First-principles data

BaFe2P2 in I4/mmm, (101) surface, 10.8 Å film | SevenNet-l3i5 (machine-learned potential) | surface energy γ 1.0 J/m2